| formula | symmetry | case | method | remark | mean electron effective mass [electron masses] | measured |
|---|---|---|---|---|---|---|
| cubic MoF₆ | Im3̄m | - | r²SCAN+rVV10 | doubtful | 7.81 | - |
| perovskite KZnF₃ | Pm3̄m | +2% uniaxial strain along [001] | DFT (PBEsol) | - | 0.44 | - |
| Sr2TiSnO6 | Fm-3m | +1% uniaxial strain along [110] | DFT (PBEsol) | doubtful: the result may have an error that comes from the set-up or the analysis | 2.96 | - |
| YIn₄N₅ | I4/m | +1.5% biaxial strain in the (001) plane, other dimensions held | mBJ | - | 0.16 | - |
| ZnSiO₃ | C2/m | - | PBE+D3(BJ) | - | 0.37 | - |
| ideal β-cristobalite SiO₂ | - | at 4.5 GPa | DFT (PBE) | - | 0.60 | SiO2 (amorphous): electron mass = 0.5 m_e (film, tunnelling effective mass, thermally grown thin oxide, Fowler-Nordheim tunnelling) |
| CdSn₂ZnO₄ | P4mm | - | r²SCAN+rVV10 | - | 0.38 | - |
| Mo2S3Se | P-3m1 | +2% biaxial strain in the (0001) plane | PBE+D3(BJ) | doubtful | 0.80 | - |
| Hf₃ZrO₈ | P4̄3m | - | revPBE | - | 1.12 | - |
| CaSrZr₂O₆ | Amm2 | - | DFT (PBE) | - | 0.95 | - |
| CdSiMoO₆ | P312 | - | r2SCAN meta-GGA | - | 1.22 | - |
| PbTiO₃ | Pm3̄m | on the lattice of PbHfO3 | DFT (PBEsol) | doubtful | 0.75 | - |
| Y₃NbO₇ | Cmmm | - | GLLB-SC | doubtful | 1.07 | - |
| LiBiCl₄ | - | isolated sheet | DFT (PBE) | - | 0.51 | - |
| CSiO4 | Imm2 | at 7.5 GPa | mBJ | - | 0.98 | - |
| Cd4SeTe3 | P3m1 | - | r2SCAN meta-GGA | - | 0.10 | - |